First-principles data

Q: What does r2SCAN molecular dynamics give for the recoil ejection of OH from the surface of amorphous HfO2 surface with 6.7 OH per square nanometre (COM kick to OH along the outward normal, E_recoil = 8.147 eV, 2 O-Hf bonds to slab, group's O at depth 1.41 Å from topmost atom, A_cell = 1.19 nm², T = 0 K, one run) (remark: a learned potential made the glass)?
A: The mag. moment on the OH (atomic spheres, 5.73 fs) is 0.00 μB, the mag. moment on the OH (atomic spheres, 12.15 fs) is 0.00 μB, the mag. moment on the OH (atomic spheres, 18.32 fs) is 0.00 μB, the mag. moment on the OH (atomic spheres, 26.68 fs) is 0.00 μB, the mag. moment on the OH (atomic spheres, 37.16 fs) is 0.00 μB and the mag. moment on the OH (atomic spheres, 47.66 fs) is 0.39 μB.